First-principles data

According to RPBE on rescaled r2SCAN geometries, an unsupported 1.12-nm-thick nanosheet with (101̄0) faces, made of MoP (#187) (8-atomic-layer slab, asymmetric termination, ordered O adsorption on the P-terminated top side at a coverage of 9.7 × 10¹⁴ atoms/cm²) (remark: not checked against measurements) has an oxygen adsorption energy ΔE_ads per adatom (referenced to ½ O₂, negative if favorable, without zero-point correction) of -1.69 eV.